DFT results

| Formula | Symmetry | Theory | Remark | Result |
|---|---|---|---|---|
| intermetallic Rh₄AgZn₅ | P4/mmm | r2SCAN | - | volume-specific absorption cross-section σ_abs/V of a small sphere in H₂O (400–700 nm) 20 μm²/μm³; volume-specific absorption cross-section σ_abs/V of a small sphere in H₂O (700–1350 nm) 6.5 μm²/μm³ |
| niobium tin carbide Nb₃SnC₂ | P6₃/mmc | r2SCAN | metallic, and in good metals electrons carry most of the heat | B/G 1.99; longitudinal sound velocity 6.36 km/s; transverse acoustic velocity 3.49 km/s; Debye sound velocity v_D 3.89 km/s; characteristic Debye temperature Θ 477 K; theoretical minimum κ_L 1.3 W/mK |
| intermetallic IrPt | P4/nmm | r2SCAN | - | reflectivity at 450 nm 74 %; reflectivity at 550 nm 76 %; reflectivity at 633 nm 78 %; reflectivity at 650 nm 79 % |
| ClFr₂H | R-3m | r2SCAN+rVV10 | - | ΔE_f -1.22 eV per atom |
| thallium protactinium sulfide TlPaS₃ | R-3 | r2SCAN + SOC | - | SOC-corrected r2SCAN band gap 1.04 eV |
| LaYMn2Si2 | P4mm | r2SCAN | - | shortest Mn–Si distance 2.55 angstrom; shortest Y–Si distance 3.04 angstrom; shortest La–Si distance 3.09 angstrom |
| calcium lanthanum telluride Ca₅LaTe₆ | C2/m | r2SCAN+rVV10 | - | ω_p 2.53 eV; rms band velocity at the Fermi level 5.66 ×10⁵ m/s; resistivity–mean free path product (ρλ) 44.2 ×10⁻¹⁶ Ω m²; minimum unscreened plasma frequency 2.43 eV; maximum plasma frequency 2.62 eV; ρλ along the most favorable axis 41.5 ×10⁻¹⁶ Ω m² |
| C20H24Cd2Cl4N2O4 | P-1 | r2SCAN+rVV10 | - | bulk elastic modulus 12 GPa |